First-principles data

HISS gives FePd2Cu (100) [#139] (9.7 Å thick) (remark: doubtful: it includes the strain energy of another functional's geometry) a surface energy per unit area of 1.06 J/m².
TPSS predicts that InAl5SbAs5 [Pm] (remark: doubtful: it includes the strain energy of another functional's geometry) has an enthalpy of mixing ΔH_mix from the Pm end members InAl5Sb6 and InAl5As6 of 21.25 meV/atom.
PBEsol predicts that a Ge atom occupying an Al lattice site (next to 4 Pt) in Pt2CuAl3 [#115] (1 in every 12 substituted) has an energy of substitution of 0.65 eV.
r2SCAN gives HgZnTe2 [#3] a lattice parameter a of 6.363 angstrom, a lattice constant b of 6.347 angstrom and a lattice constant c of 9.962 angstrom.
HSE12s gives MoNi2Si3 [#26] a calculated E_gap of 0.00 eV.
r2SCAN gives a neutral Au vacancy in La2Au3Zn6 [P31m] (33-atom cell) an average outward displacement of the defect's nearest neighbors of -0.068 angstrom and a largest displacement magnitude among host-lattice atoms of 0.203 angstrom.
HSE06 gives Zr6MoW3 [#38] a density of states N(E) averaged over approximately EF ± 0.4 eV of 1.074 states/eV per atom.
HSE03 gives InSeO3F (100) [#11] (8.4 Å thick) a calculated E_gap of 3.88 eV.